β-Ga2O3 (C2/m) with 4.17% Hf occupancy of the Ga sublattice (N_Hf = 1.6×10²¹ cm⁻³), periodic array of neutral dopants, site beside 6 O, at the undoped r2SCAN lattice, site symmetry m, no spin-orbit coupling by r2SCAN meta-GGA (remark: the same calculation in HSE06 missed its lab check) => ΔE_BM (pristine host, rigid-band model, equal electron density) 1.370 eV, optical mass for the same number of electrons added to the frozen bands of the undoped host 0.485 m_0, unscreened plasma frequency ħω_p (rigid-band model of the undoped host, same electron density) 2.12 eV